Calculated properties

Nb12Ge3As (Pmmm, #47)
functional: DFT-r2SCAN
average volume of niobium atoms by Bader partitioning: 16.2 Å³
average volume of germanium atoms by Bader partitioning: 19.1 Å³
average volume of arsenic atoms by Bader partitioning: 19.8 Å³

BaSc2O4 (C2/c, #15)
functional: DFT-r2SCAN
average volume of barium atoms by Bader partitioning: 22.9 Å³
average volume of scandium atoms by Bader partitioning: 8.6 Å³
average volume of oxygen atoms by Bader partitioning: 14.4 Å³

MgPtGa2 (Cmcm, #63)
functional: DFT-r2SCAN
average volume of magnesium atoms by Bader partitioning: 6.3 Å³
average volume of platinum atoms by Bader partitioning: 27.4 Å³
average volume of gallium atoms by Bader partitioning: 17.2 Å³

Tl2AgBrCl2 (Cmcm)
functional: r2SCAN+rVV10
average volume of thallium atoms by Bader partitioning: 33.5 Å³
average volume of silver atoms by Bader partitioning: 23.0 Å³
average volume of bromine atoms by Bader partitioning: 35.8 Å³
average volume of chlorine atoms by Bader partitioning: 30.4 Å³